First-principles data

[DFT-r2SCAN] Mn4SiO10 [#113]: formation enthalpy = -2.17 eV/atom
[DFT-r2SCAN] CrNiSi2 [#146]: formation enthalpy = -0.29 eV/atom
[DFT-r2SCAN] Ag2IrWO6 [P-1]: formation enthalpy = -1.20 eV/atom
[DFT-HSE06] orthorhombic LaTiO3: formation enthalpy = -3.40 eV/atom
[r²SCAN+D4] WMoS8 [#2]: formation enthalpy = -0.56 eV/atom
[r²SCAN+rVV10] BiScSnO5 [#19]: formation enthalpy = -2.38 eV/atom
[DFT-r2SCAN] NiPd11Tl4H3 [#119], spin-restricted: formation enthalpy = -0.22 eV/atom
[r²SCAN+rVV10] Bi3GaSe6 [#12]: formation enthalpy = -0.47 eV/atom
[DFT-r2SCAN] Co3Rh2Pt [#182]: formation enthalpy = -0.02 eV/atom
[DFT-r2SCAN] Ti3B2 [#12]: formation enthalpy = -0.71 eV/atom
[DFT-r2SCAN] Pt2IrO6 [#14]: formation enthalpy = -0.72 eV/atom
[DFT-r2SCAN] Zr4TaW2Tc3C5 [#123]: formation enthalpy = -0.65 eV/atom
[r²SCAN+rVV10] Co5Al2Te3 [#164]: formation enthalpy = -0.16 eV/atom
[DFT-HSE06] V2ReO7 [#205]: formation enthalpy = -2.14 eV/atom
[DFT-r2SCAN] V3Se4 [P63/m]: formation enthalpy = -1.00 eV/atom
[DFT-r2SCAN] Zn3HfO5 [#62]: formation enthalpy = -2.31 eV/atom
[DFT-r2SCAN] Mn2Si3O8 [#17]: formation enthalpy = -2.66 eV/atom
[DFT-r2SCAN] Ba2V2Se5 [#62]: formation enthalpy = -1.50 eV/atom
[DFT-r2SCAN] Co2RuIr [#119]: formation enthalpy = 0.12 eV/atom
[DFT-r2SCAN] MgCN2 [R-3m]: formation enthalpy = -0.76 eV/atom [measured: formation enthalpy -61 kcal/mol, or -0.661 eV/atom (298 K)]
[DFT-r2SCAN] PdNbO4 [P2/c]: formation enthalpy = -1.84 eV/atom
[DFT-r2SCAN] Ga3AlO6 [#2]: formation enthalpy = -2.39 eV/atom
[DFT-r2SCAN] ZnTi5N6 [C2/m]: formation enthalpy = -1.61 eV/atom
[DFT-r2SCAN] Zn3BN3 [#155]: formation enthalpy = -0.01 eV/atom
[DFT-HSE06] Hf2GeN4 [Pmma]: formation enthalpy = -1.18 eV/atom
[r²SCAN+U] ScGaTiO5 [#14], spin-restricted: formation enthalpy = -3.12 eV/atom
[DFT-r2SCAN] W26Ge [Im-3m]: formation enthalpy = 0.04 eV/atom
[r²SCAN+rVV10] YRu2O5 [Pnma], no spin: formation enthalpy = -2.00 eV/atom
[DFT-r2SCAN] BiVO4 [#5]: formation enthalpy = -2.06 eV/atom
[r²SCAN+rVV10] Ti2Ni3Bi3 [#44]: formation enthalpy = -0.25 eV/atom
[DFT-r2SCAN] ZnAl2B2ON4 [#4]: formation enthalpy = -1.47 eV/atom
[DFT-r2SCAN] Cd3InCr8AsSe3S12 [P1]: formation enthalpy = -0.92 eV/atom